## Pt4AgTe8 [I-4m2], Cl substituting for Te (4-fold site), 1 in 16
HSE06 results
electronic density of states near the Fermi level (within about 0.4 eV): 0.254 states/eV per atom

## ZnTi2N MAX phase, C_N defect, substituted fraction x = 1/8
PBEsol results
electronic density of states near the Fermi level (within about 0.4 eV): 0.555 states/eV per atom

## Al4Pt3MnY2 [P-4m2], neutral V_Pt defect (5-fold site), 30-atom supercell
HSE06 results
electronic density of states near the Fermi level (within about 0.4 eV): 0.467 states/eV per atom
spin polarisation in the vicinity of the Fermi level: -2.66 %
net μ_spin per cell: 10.94 μ_B
largest single-site spin moment (m_max): 4.139 μ_B

## MgNbIrNi [F-43m], Ag substituting for Ir, 1 in 8
AM05 results
electronic density of states near the Fermi level (within about 0.4 eV): 0.831 states/eV per atom

## Ru3WGe4 [R3], neutral Ge_Ru defect, 32-atom supercell
PBEsol results
electronic density of states near the Fermi level (within about 0.4 eV): 0.575 states/eV per atom

## Ni3Ge [P63/mmc], neutral Ni-on-Ge antisite, 24-atom cell
r²SCAN+rVV10 results
electronic density of states near the Fermi level (within about 0.4 eV): 1.012 states/eV per atom
spin polarisation in the vicinity of the Fermi level: -30.15 %
largest single-site spin moment (m_max): 0.750 μ_B

## Ga2La6NO [I4/mmm]
r²SCAN results
electronic density of states near the Fermi level (within about 0.4 eV): 0.512 states/eV per atom

## V2Hf2SiGe [Cmcm]
optB88-vdW results
electronic density of states near the Fermi level (within about 0.4 eV): 0.594 states/eV per atom

## Y4SiPTe2 [P2/m], Sn_Si defect, substituted fraction x = 1/4
PBEsol results
electronic density of states near the Fermi level (within about 0.4 eV): 0.289 states/eV per atom

## Pt2AuCu9 [P4/mmm], neutral Cu vacancy (site 1 of 4), 48-atom cell
r²SCAN results
electronic density of states near the Fermi level (within about 0.4 eV): 0.329 states/eV per atom

## CoPt3 [Pmmm], Ni substituting for Co, 1 in 8
r²SCAN results
electronic density of states near the Fermi level (within about 0.4 eV): 1.004 states/eV per atom
spin polarisation in the vicinity of the Fermi level: -23.88 %
net μ_spin per cell: 23.74 μ_B
largest single-site spin moment (m_max): 2.250 μ_B

## A15 AuTa3, In_Au defect, substituted fraction x = 1/8
vdW-DF3-opt2 results
electronic density of states near the Fermi level (within about 0.4 eV): 1.084 states/eV per atom

## Nb4Ti2CN5 [P1]
r²SCAN+D3(BJ) results
electronic density of states near the Fermi level (within about 0.4 eV): 0.413 states/eV per atom

## NiPd3Co2 [Cm], Ga_Ni defect, substituted fraction x = 1/6
r²SCAN results
electronic density of states near the Fermi level (within about 0.4 eV): 0.840 states/eV per atom
spin polarisation in the vicinity of the Fermi level: -63.92 %
net μ_spin per cell: 32.77 μ_B
largest single-site spin moment (m_max): 2.177 μ_B

## A15 PtTi3, Mo_Ti defect, substituted fraction x = 1/24
OFR2 results
electronic density of states near the Fermi level (within about 0.4 eV): 1.147 states/eV per atom

## NbTaSi3C5 [P3m1], neutral Ta_Nb defect, 40-atom supercell
r²SCAN+rVV10 results
electronic density of states near the Fermi level (within about 0.4 eV): 0.299 states/eV per atom